* CaZrTeO6 (space group P312): r²SCAN with spin–orbit coupling valence spin splitting 2 meV, conduction spin splitting 0.00 meV
* monoclinic HfBr2Cl6 (space group #15): r²SCAN with spin–orbit coupling valence spin splitting 0.00 meV, valence spin splitting coefficient α 0.00 eV Å, conduction spin splitting 0.00 meV, conduction spin splitting coefficient α 0.00 eV Å
* orthorhombic FrAgThS3 (space group #63): r²SCAN with spin–orbit coupling valence spin splitting 0.00 meV, valence spin splitting coefficient α 0.00 eV Å, conduction spin splitting 0.00 meV, conduction spin splitting coefficient α 0.00 eV Å
* orthorhombic SrGeO2S (space group #63): r²SCAN with spin–orbit coupling valence spin splitting 0.00 meV, valence spin splitting coefficient α 0.00 eV Å, conduction spin splitting 0.00 meV, conduction spin splitting coefficient α 0.00 eV Å